Calculated properties

a-In–Ga–Zn–O with cation ratio In:Ga:Zn = 1:3:6, Zn atom (bonded to 4 O; to 3 O without the defect; 3.53 Å from the defect) at an O vacancy holding one H (charge +1; as H on metal; the missing O was bonded to 1 Ga and 3 Zn; nearest metals Zn at 1.7 Å, Zn at 1.9 Å, Zn at 2.2 Å, Ga at 2.9 Å and Zn at 2.9 Å) by r²SCAN (remark: not checked against measurements; a learned potential made the glass; without the cell's charged background, about 0.2 eV higher per unit of positive charge; with the core hole its sign may differ) => initial-state zinc 1s core-electron binding energy minus its mean value in the film without defects -0.11 eV, Zn 1s binding energy shift in the initial-state approximation, relative to the same atom without the defect -0.39 eV
amorphous InGaZnO4, Zn atom (bonded to 4 O; 3.07 Å from the defect) at interstitial H (charge -1; as a hydroxyl; nearest metals Ga at 2.4 Å, Ga at 2.4 Å, Zn at 2.6 Å, Zn at 3.1 Å and Zn at 3.1 Å) by r²SCAN (remark: not checked against measurements; a learned potential made the glass; metals trap two of the electrons, and in HSE06 such forms are almost never as stable as charge +1; includes a lasting rearrangement of the glass; without the cell's charged background, about 0.2 eV higher per unit of positive charge; with the core hole its sign may differ) => initial-state zinc 1s core-electron binding energy minus its mean value in the film without defects 0.16 eV, Zn 1s binding energy shift in the initial-state approximation, relative to the same atom without the defect 0.14 eV